Simulation summary

Task: estimate the HSE06+D3(BJ) result for TiGeSeTe3 (Cmc2_1).
Answer: theoretical Eg^dir 1.042 eV